First-principles data

crystal  space group  case  experimental value  functional  result
InAlO3  Pm-3m  -  -  r²SCAN  D(E) averaged from about 0.2 eV below to about 0.2 eV above E<sub>F</sub> 0.164 states/eV per atom; Voigt–Reuss–Hill shear modulus 103.0 GPa; VRH Young's modulus 265.3 GPa; c<sub>11</sub> 326.0 GPa; c<sub>12</sub> 150.3 GPa; c<sub>44</sub> 114.4 GPa
orthorhombic CoNiGeSi  Pmn2<sub>1</sub>  -  -  DFT-LDA  formation enthalpy -0.51 eV/atom
orthorhombic B<sub>4</sub>PSb<sub>3</sub>  Amm2  -  -  GGA-PBE  harmonic mean of the directional hole effective masses 0.224 m_0
monoclinic Cu<sub>2</sub>CoF<sub>5</sub>  C2/c  -  -  PBE+U  average volume per atom 12.3 Å³/atom
trigonal NaS<sub>2</sub>  P-3m1  -  -  RPBE+D3  D(E) averaged from about 0.2 eV below to about 0.2 eV above E<sub>F</sub> 1.033 states/eV per atom; average Fermi velocity 3.099 10⁵ m/s; relative energy vs. the I-42d polymorph 935.4 meV atom⁻¹
orthorhombic FeCo<sub>2</sub>Ni  Cmmm  -1% (001) biaxial strain  -  EAM (force field)  average volume per atom 11.0 Å³/atom
hexagonal LuCo<sub>4</sub>B  P6/mmm  in the ferromagnetic phase  -  GGA-PBEsol  average volume per atom 11.6 Å³/atom
orthorhombic ZrFeH<sub>2</sub>  Cmmm  -  -  GGA-PBEsol  magnetic moment 0.06 μB per atom
hexagonal WReS<sub>4</sub>  P-6m2  under an applied pressure of 1 GPa  -  GGA-PBE  magnetic moment 0.10 μB per atom
wurtzite GaAs  P6<sub>3</sub>mc  -  GaAs (F-43m): shear modulus = 46.6 GPa; GaAs (zincblende, F-43m): Young's modulus = 120 GPa  Tersoff (force field)  Voigt–Reuss–Hill shear modulus 39.21 GPa; VRH Young's modulus 99.87 GPa; energy relative to zinc blende 0.00 meV atom⁻¹
trigonal PbZn<sub>5</sub>S<sub>3</sub>Se<sub>3</sub>  P3m1  -  -  r2SCAN+D3(BJ)  harmonic mean of the directional hole effective masses 0.509 m_0
monoclinic BaZrAl<sub>4</sub>Ge<sub>4</sub>  P2/m  -  -  GGA-PBE  unit cell dimension a 7.021 Å; cell length b 4.267 Å; unit-cell edge length c 7.395 Å; ρ 4.700 g/cm3; average distance from each atom to its closest neighbor 2.638 Å; conventional unit-cell parameter β 90.63 °